Calculated properties

FeTi2Ge2 [P4/mbm] was studied in SevenNet-0 (machine-learned potential), where its elastic constant C44 equals 63.46 GPa and its Poisson's ratio (Hill average) equals 0.383. MnFe3Si4 [R3] (+0.8% biaxial strain in the (0001) plane) was studied in r²SCAN, where its net moment equals 0.6 μB per atom. Ta2Co2AlSb [I-42d] was studied in r²SCAN, where its energy of formation equals -0.4 eV per atom. Within TASK, CaAl2S4 [I422] (+1.6% uniaxial strain along [100], other dimensions held) is found to have a mean electron mass of 0.57 electron masses. Within r²SCAN, InGa2Al4N7 [R3m] is found to have a mean electron mass of 0.31 electron masses. Within r2SCAN-L, MnAu5 [Pmmn] (ferromagnetically ordered) is found to have a reflectance at 589 nm of 53.24 %, a refractive index at 589 nm of 2.252, an extinction coefficient at 589 nm of 2.948, a refractive index at 193 nm of 1.414 and an extinction coefficient at 193 nm of 1.479. Within DD-RSH-CAM, CsSbTe2 [R3m] (sheared by +3.6% between the [0001] and [11-20] axes) is found to have a calculated smallest direct gap of 1.625 eV. Mg2SnSiAs4 [I-4] was studied in LDA, where its mean electron mass equals 0.10 electron masses. Sc5IrIn4 [P4/mmm] (-0.5% (001) biaxial strain) was studied in MACE-MPA-0 (machine-learned potential), where its energy relative to the unstrained cell equals 0.218 meV/atom and its mean in-plane stress, positive in tension equals -0.342 GPa. Within optPBE-vdW, Cu2InBSe4 [C2] is found to have a median energy of the optical transitions of 3.753 eV. Within PBEsol, Na2ScCrSe4 [P2/m] (120° spiral magnetic order) is found to have a largest spin moment on one atom of 2.890 μB and an energy relative to the parallel start of 10.98 meV per Cr atom. MgSe2 [P63/mmc] was studied in MACE-MPA-0 (machine-learned potential) (remark: doubtful: it includes the strain energy of another functional's geometry), where its energy relative to the Pa-3 structure equals 492.9 meV/atom.